With r2SCAN+rVV10, we obtain for zinc blende BeO with Zn on 41.7% of the cation sites (stress-free, one quasi-random Be28Zn20O48 cell) a mean Bader charge of Be of 1.76 e, a mean Bader charge of Zn of 1.27 e and a mean Bader charge of O of -1.56 e.